Simulation summary

CsRb$_2$CdF$_5$ (Immm)
functional: DFT-PBEsol
remark: doubtful
hole eff. mass (directional harmonic avg.): 1.947 m₀

GdNi$_4$As$_2$(100) (P4$_2$/mnm), film 7.2 angstroms in thickness
functional: hybrid DFT (HSE06)
remark: doubtful
electron work function: 4.64 eV

Cd$_4$MgHgZn$_2$Te$_8$ (Imm2)
functional: PET-OMAD-S+D3(BJ) (machine-learned potential)
B$_0$: 45 GPa

RhCo(110) (P4mm), film 3.7 angstroms in thickness
functional: DFT-PBEsol
calculated band gap E$_g$: 0.00 eV

Ca$_3$Au$_4$Zn$_2$In$_2$ (P$\bar{3}$m1), neutral In on the Au site (3-fold site), 33-atom host supercell
functional: DFT-PBEsol
average DOS within approximately ±0.4 eV of the Fermi level: 0.481 states/eV per atom

Hg4STe3 (R3m), Cd substituting for Hg (site 4 of 4), 1 in 16
functional: DFT-PBEsol
ΔE$_{sub}$: -0.56 eV

CoAl6Ge2 (P-62m), (10-10) surface, 5.7 Å film
functional: HISS
electron work function: 4.40 eV

Pb6S5Se (Pmmm), Sb substituting for S (site 3 of 3), 1 in 10
functional: DFT-PBEsol
ΔE$_{sub}$: 1.98 eV

AgAlSeSO$_8$ (Cm)
functional: DFT-PBEsol
formation energy per atom: -1.38 eV atom⁻¹

AgHg2AlTe4 (I-42m), Ga substituting for Hg, 1 in 8
functional: DFT-PBEsol
remark: doubtful
ΔE$_{sub}$: 0.02 eV

VW$_3$Cr$_4$(110) (P4/mmm), film 10.5 angstroms in thickness
functional: DFT-PBEsol
calculated band gap E$_g$: 0.00 eV

magnesium orthovanadate (Mg$_3$V$_2$O$_8$) (Cmce), substitutional Ru on the vanadium site, site fraction 1/4
functional: hybrid DFT (HSE06)
ΔE$_{sub}$: 7.29 eV

In$_5$Al$_3$Sb$_8$ (Cm), neutral In vacancy (site 4 of 5), 48-atom host supercell
functional: MS-PBEl
remark: doubtful: the moment doesn't fit the electron count, so bands are partly filled on this k-mesh
net spin magnetic moment per cell: 0.539 μB
highest spin magnetic moment among all atomic sites: 0.053 μB

Cu$_2$ZnSiS$_3$Se (Cm)
functional: DFT-PBEsol
hole eff. mass (directional harmonic avg.): 0.451 m₀
G$_{Hill}$: 35.38 GPa
Young's modulus (Voigt–Reuss–Hill average): 93.45 GPa
ν$_{VRH}$: 0.321
polycrystalline longitudinal sound velocity: 5.462 km/s

HgZnSe2 (Cm), (010) surface, 4.1 Å film
functional: DFT-PBEsol
surface formation energy: 0.23 J/m²

YNiAl$_4$Ge$_2$ (R$\bar{3}$m)
functional: DFT (LDA)
average DOS within approximately ±0.2 eV of the Fermi level: 0.209 states/eV per atom

CdZn2S2Te (P3m1)
functional: hybrid DFT (HSE06)
cell parameter a: 4.120 angstrom
c: 10.10 angstrom
density ρ: 4.863 g/cm³
⟨d$_{NN}$⟩: 2.455 angstrom
min. internuclear distance: 2.332 angstrom

VNb$_2$TaC$_4$ (R$\bar{3}$m), substitutional B on the C site (next to 3 Nb and 3 Ta), site fraction 1/16
functional: DFT-PBEsol
remark: doubtful: the cell isn't fully relaxed
ΔE$_{sub}$: 0.14 eV

antifluorite Rb2O (Fm-3m), (110) surface, 14.2 Å film
functional: r²SCAN+SOC
electron affinity χ: 0.97 eV

lithium metasilicate (Li$_2$SiO$_3$) (Cmc2$_1$), (110)-oriented surface, film 4.7 angstroms in thickness
functional: PBEsol+D3(BJ)
remark: doubtful: it includes the strain energy of another functional's geometry
surface formation energy: 1.31 J/m²

Fe$_2$CoPtB$_2$(110) (Fmm2), film 3.7 angstroms in thickness
functional: HISS
remark: doubtful: the run may have ended in a false, metastable or unconverged electronic or spin state
net magnetic moment μ: 1.24 μB/atom

Sr$_7$Pd$_2$Ag$_2$ (Imm2), neutral Sr vacancy (next to 3 Ag and 2 Pd), 33-site supercell, all Δμ = 0 relative to the elemental phases
functional: WC
remark: doubtful: it includes the strain energy of another functional's geometry
defect formation energy: 1.92 eV

Ti3AuN (Pm-3m, no. 221), neutral Va_Au, periodic cell with 35 atoms
functional: DFT-PBEsol
average DOS within approximately ±0.4 eV of the Fermi level: 0.937 states/eV per atom
net spin magnetic moment per cell: 0.000 μB
highest spin magnetic moment among all atomic sites: 0.000 μB

La$_3$CrAl$_3$Ge$_2$ (P$\bar{6}$2m)
functional: SevenNet-l3i5 (machine-learned potential)
G$_{Hill}$: 30.63 GPa
Young's modulus (Voigt–Reuss–Hill average): 80.28 GPa
elastic stiffness constant C$_{11}$: 91.30 GPa
elastic stiffness constant C$_{12}$: 52.17 GPa
elastic stiffness constant C$_{13}$: 55.48 GPa
elastic stiffness constant C$_{33}$: 141.0 GPa